Compound  Symmetry  System  Theory  Remark  Result
Al6La2Pd(10-10)  No. 164  21.0 Å slab  HSE06  -  work function 3.04 eV
HgIn2Te2  No. 2  neutral tellurium monovacancy (VTe) (6-fold site), supercell of 30 atoms  PBEsol  -  average outward displacement of the defect's nearest neighbors -0.286 angstrom; largest displacement of a host atom 1.622 angstrom
TaSi2C3  Cm  Sc substituting for Ta (site 2 of 2), 1 in 6  PBEsol  -  electronic DOS in a window of about ±0.4 eV centered on the Fermi energy 0.229 states/eV per atom
Bi3IrO7  No. 63  nitrogen atom occupying an oxygen lattice site (NO) (site 2 of 4), substitution level 1/28  LDA  doubtful: it includes the strain energy of another functional's geometry  energy of substitution 2.41 eV